According to HSE06, Ge on N's site in β-Si3N4 (P63/m) (charge +2, spin 1/2, on the N site with 3 Si at a mean 1.73 Å, about C1 symmetry, nucleus: N with 3 Si at 1.68 to 1.75 Å, 3.24 Å from the atom with the most spin) (remark: this charge is never the stable one) has an isotropic ¹⁴N hyperfine coupling a of 6.11 MHz, an axial ¹⁴N hyperfine coupling b (A∥ = a + 2b) of 2.47 MHz, a quadrupole coupling eQVzz/h of ¹⁴N of -2.00 MHz, a field-gradient asymmetry η of 0.23, a net spin on the atom (in its Voronoi cell) of 0.043 electrons and a net s spin on the atom (in its PAW sphere) of 0.003 electrons.